PbSe(110) [Fm3̄m]/Ga₂AsP(112) [P4̄m2] [zincblende (110)] | r2SCAN+rVV10 | interface separation energy 0.57 J/m^2 | shortest film–substrate distance 2.28 Å | interfacial dipole energy -0.50 eV
Ta₃N₅(011) (pseudobrookite type)–Bi(0001) interface | r2SCAN+rVV10 (remark: this method failed its lab check) | work of interfacial separation per unit area 0.46 J/m^2 | work of adhesion (limited to the metal's work of cohesion) 0.46 J/m^2